Calculated properties

1. aluminum antimonide (AlSb), Hf_Al, 1-in-27 replacement: PBEsol net spin magnetic moment per cell 1 Bohr magnetons, maximum spin magnetic moment on a single atom 0.396 Bohr magnetons
2. SrPbSe2 (space group P4/mmm, No. 123), In_Pb, 1-in-8 replacement: PBEsol (remark: doubtful) net spin magnetic moment per cell 0.494 Bohr magnetons, maximum spin magnetic moment on a single atom 0.115 Bohr magnetons